## Co3NiF4Br4 [Cm]
HSE06 results
remark: doubtful: it includes the strain energy of another functional's geometry
excess enthalpy over a mechanical mixture of P21/m CoFBr and P21/m NiFBr: 0.301 meV atom⁻¹